DFT results

According to at 1064 nm, r2SCAN carried to HSE06's gap by Miller's rule, Cs3I3O7 (P1, no. 1) (wavelength: 1064) has a largest effective nonlinear optical coefficient d_eff under phase matching at 1064 nm of 4.69 pm/V, a phase-matched figure of merit d_eff²/n³ at 1064 nm of 3.93 pm²/V², a powder SHG coefficient at 1064 nm of 6.23 pm/V and a maximum second-order NLO coefficient d with the second harmonic co-polarized with the 1064 nm pump of 10.88 pm/V.

According to at 1064 nm, r2SCAN carried to HSE06's gap by Miller's rule, HBO2 (R3, no. 146) (wavelength: 1064) has a largest effective nonlinear optical coefficient d_eff under phase matching at 1064 nm of 0.98 pm/V, a phase-matched figure of merit d_eff²/n³ at 1064 nm of 0.242 pm²/V², a powder SHG coefficient at 1064 nm of 0.88 pm/V and a maximum second-order NLO coefficient d with the second harmonic co-polarized with the 1064 nm pump of 1.20 pm/V.